As measured, TlInS2 (C2/c) has a band gap of 2.2 eV (indirect). We ran HSE06 on TlInS2 (R-3m) and found that its calculated bandgap energy is 1.31 eV. Measurements on SiO2 (amorphous, fused silica) find a band gap of 8.9 eV. We ran DD-r²SCANH on SiO2 (P6/mmm) and found that its calculated bandgap energy is 10.34 eV. We ran r²SCAN on Ca2Hf2ZrC3O2 (I4/mmm) and found that its calculated bandgap energy is 0.00 eV. When InGa2AlO6 (Pna21) is calculated with G0W0 with spin-orbit coupling, the calculated bandgap energy is 4.98 eV. When LuInF6 (R-3) is calculated with HSE06, the calculated bandgap energy is 7.94 eV. When Bi12AuTa3O28 (P1) is calculated with HSE06, the calculated bandgap energy is 1.86 eV. We ran HSE06 on MnPd15S16 (I-4) and found that its calculated bandgap energy is 0.35 eV. We ran HSE06 on GeOsS (P21/c) and found that its calculated bandgap energy is 1.16 eV.